Calculated properties

1. CdGeI4, sheet: PET-OMat-S (machine-learned potential) heat of formation -0.6 eV per atom
2. Ga1 In2 P3 in P3m1, #156: DFT-PBE heat of formation -0.3 eV per atom
3. In1 Mg1 Ru1 Zr1 in P4mm, #99: DFT-PBEsol heat of formation -0.3 eV per atom
4. Ag1 Al1 in R-3m, #166, starting from the R-3m structure: DFT-PBE heat of formation 0.0 eV per atom
5. Cd2 S3 Se1 Zn2 in P3m1, #156: DFT-PBEsol heat of formation -0.7 eV per atom
6. Cd1 Mn2 Te3 in P-3m1, #164: DFT-PBEsol (remark: doubtful: it includes the strain energy of another functional's geometry) heat of formation 0.0 eV per atom
7. Au1 Cr1 O2 in R-3m, #166: DFT-PBEsol (remark: doubtful: it includes the strain energy of another functional's geometry) heat of formation -1.3 eV per atom
8. Ni15 Si4 V1 in P4/mmm, #123: DFT-PBE heat of formation -0.4 eV per atom